DFT results

r2SCAN and r2SCAN+rVV10 gives Li$_{3}$(TeO$_{3}$)(OH) [No. 11] an ion-clamped dielectric constant of 2.91, an ionic permittivity of 2.99, a refr. index of 1.71, an optical anisotropy Δn of 0.069, a reflectivity below the band gap of 0.068 and an electronic contribution to the polarizability of 9.47 Å³ per formula unit.
r2SCAN and HSE06 predicts that La$_{3}$CuO$_{6}$ [No. 36] has an ion-clamped dielectric constant of 4.61, an ionic permittivity of 13.4, a refr. index of 2.15, an optical anisotropy Δn of 0.073, a reflectivity below the band gap of 0.133 and an electronic contribution to the polarizability of 20.6 Å³ per formula unit.
HSE06 predicts that ZnFeO(PO4) [Cc] has an ion-clamped dielectric constant of 3.55, a refr. index of 1.89, an optical anisotropy Δn of 0.241, a reflectivity below the band gap of 0.094 and an electronic contribution to the polarizability of 10.2 Å³ per formula unit.
HSE06 gives Cu$_{2}$Ta$_{4}$O$_{11}$ [No. 15] an ion-clamped dielectric constant of 5.05, a refr. index of 2.25, an optical anisotropy Δn of 0.089, a reflectivity below the band gap of 0.148 and an electronic contribution to the polarizability of 28.6 Å³ per formula unit.
r²SCAN gives beryllium diphosphide [No. 14] an ion-clamped dielectric constant of 8.52, an ionic permittivity of 0.30, a refr. index of 2.92, an optical anisotropy Δn of 0.144, a reflectivity below the band gap of 0.240 and an electronic contribution to the polarizability of 8.32 Å³ per formula unit.
r2SCAN+U and PBEsol+U predicts that Nd$_{4}$Ni$_{3}$O$_{8}$ [No. 139] has an ion-clamped dielectric constant of 7.18, an ionic permittivity of 18.5, a refr. index of 2.68, an optical anisotropy Δn of 0.559, a reflectivity below the band gap of 0.208 and an electronic contribution to the polarizability of 31.9 Å³ per formula unit.
r2SCAN and r2SCAN+rVV10 gives Hf$_{2}$Sb$_{2}$S$_{7}$ [No. 44] (remark: has imaginary modes) an ion-clamped dielectric constant of 8.36, a refr. index of 2.89, an optical anisotropy Δn of 0.908, a reflectivity below the band gap of 0.236, an electronic contribution to the polarizability of 47.4 Å³ per formula unit and a highest infrared-active longitudinal optical mode frequency of 382 1/cm.
HSE06 predicts that Pb3Mn3(TeO6)(PO4)2 [P321] has an ion-clamped dielectric constant of 3.49, a refr. index of 1.87, an optical anisotropy Δn of 0.006, a reflectivity below the band gap of 0.092 and an electronic contribution to the polarizability of 36.5 Å³ per formula unit.
r²SCAN gives BaBi2B4O10 [P21/c] an ion-clamped dielectric constant of 3.85, an ionic permittivity of 10.1, a refr. index of 1.96, an optical anisotropy Δn of 0.057, a reflectivity below the band gap of 0.106 and an electronic contribution to the polarizability of 23.0 Å³ per formula unit.
HSE06 predicts that barium dodecahydro-closo-dodecaborate [No. 159] has an ion-clamped dielectric constant of 2.78, a refr. index of 1.67, an optical anisotropy Δn of 0.007, a reflectivity below the band gap of 0.063 and an electronic contribution to the polarizability of 24.1 Å³ per formula unit.
HSE06 gives Ag$_{3}$VS$_{4}$ [No. 215] an ion-clamped dielectric constant of 4.85, a refr. index of 2.20, an optical anisotropy Δn of 0.000, a reflectivity below the band gap of 0.141 and an electronic contribution to the polarizability of 27.9 Å³ per formula unit.
HSE06 gives Y2In2SeS3 [P3m1] an ion-clamped dielectric constant of 7.52, a refr. index of 2.74, an optical anisotropy Δn of 0.138, a reflectivity below the band gap of 0.217 and an electronic contribution to the polarizability of 33.9 Å³ per formula unit.
HSE06 gives Sr$_{2}$MgAsP [No. 36] an ion-clamped dielectric constant of 7.02, a refr. index of 2.65, an optical anisotropy Δn of 0.056, a reflectivity below the band gap of 0.204 and an electronic contribution to the polarizability of 22.0 Å³ per formula unit.
HSE06 gives V$_{2}$O$_{2}$F$_{3}$ [No. 2] an ion-clamped dielectric constant of 4.30, a refr. index of 2.07, an optical anisotropy Δn of 0.377, a reflectivity below the band gap of 0.122 and an electronic contribution to the polarizability of 9.45 Å³ per formula unit.
r2SCAN and HSE06 predicts that Ba(O$_{2}$)$_{3}$ [No. 15] has an ion-clamped dielectric constant of 3.57, an ionic permittivity of 5.60, a refr. index of 1.89, an optical anisotropy Δn of 0.380, a reflectivity below the band gap of 0.095 and an electronic contribution to the polarizability of 12.5 Å³ per formula unit.
HSE06 predicts that FeCr$_{2}$TiO$_{6}$ [No. 1] has an ion-clamped dielectric constant of 5.39, a refr. index of 2.32, an optical anisotropy Δn of 0.061, a reflectivity below the band gap of 0.158 and an electronic contribution to the polarizability of 14.4 Å³ per formula unit.